Simulation summary

compound; symmetry; system; measured; theory; remark; E_vac − E_CBM [eV]
tin(IV) sulfide(110) surface; I-42d; 7.6 Å thin film; SnS2 (P-3m1): electron affinity = 4.16 eV (single crystal, 300 K, slight surface contamination, possible band bending, XPS and IPES); HSEsol; -; 4.61
boron monophosphide(11-20) surface; R-3m; 6.4 Å thin film; -; GGA-PBEsol; -; 4.89
S1 Se1 Zr1; P6₃mc; two-dimensional crystal, 2-layer slab; -; RPBE; doubtful; 5.61
lithium iodide(001) surface; Fm-3m; 5.9 Å thin film; LiI (Fm-3m): electron affinity = 1.4 eV; LAK; -; 1.32